DFT results

formula & case & method & net atomic charge of tin from intrinsic atomic orbitals [e] & intrinsic atomic orbital charge on the ethylenediaminetetraacetate ligand [e] & ⟨q_IAO⟩ of the H₂O ligands [e] & most positive H atomic charge (IAO) [e] \\
\hline
aqueous [Sn(C₁₀H₁₂N₂O₈)(H₂O)₂] complex & square antiprismatic, singlet, ligand bound by 2 amine N and 4 carboxyl O; ligand, in any protonation state: ethylenediaminetetraacetate & ωB97M-V/SMD//B3LYP-D4 with no outer waters & 1.82 & -2.14 & 0.16 & 0.433 \\